With r²SCAN, we obtain for LuSrLiS3 [No. 12] a single-crystal elastic constant C44 of 39.9 GPa, a single-crystal elastic constant C55 of 38.5 GPa, a single-crystal elastic constant C66 of 38.9 GPa, a single-crystal elastic constant C15 of -1.8 GPa, a single-crystal elastic constant C25 of -1.6 GPa and a single-crystal elastic constant C35 of 2.4 GPa.
With r²SCAN, we obtain for RbH3FPO4 [No. 33] an average atomic basin volume of rubidium from Bader analysis of 26.2 Å3, an average atomic basin volume of hydrogen from Bader analysis of 1.2 Å3, an average atomic basin volume of phosphorus from Bader analysis of 2.9 Å3, an average atomic basin volume of oxygen from Bader analysis of 18.0 Å3 and an average atomic basin volume of fluorine from Bader analysis of 19.4 Å3.
With r²SCAN, we obtain for CuIrSc2 [No. 225] a Sc–Cu nearest-neighbor distance of 2.79 Å and a Sc–Ir nearest-neighbor distance of 2.79 Å.
With r2SCAN+rVV10, we obtain for Rb3Sb2OCl10 [No. 139] a reflectivity for light of wavelength 450 nm of 9 %, a reflectivity for light of wavelength 550 nm of 9 %, a reflectivity for light of wavelength 633 nm of 7 % and a reflectivity for light of wavelength 650 nm of 7 %.